DFT results

Sn5GePb4 [Cm] | MACE-MPA-0 (machine-learned potential) | Voigt–Reuss–Hill shear modulus: 8.67 GPa | E_VRH: 23.67 GPa | Poisson's ratio (Voigt–Reuss–Hill average): 0.366 | longitudinal sound speed in the polycrystalline material: 2.473 km/s | shear sound speed (polycrystalline): 1.137 km/s | θ_D from the mean sound velocity: 114.4 K